We ran r²SCAN on TmCo6Ge6 (P6/mmm) (remark: 4f moments left out) and found that its log moment slope with log volume is 9.89 and its hydrostatic bulk modulus is 146 GPa.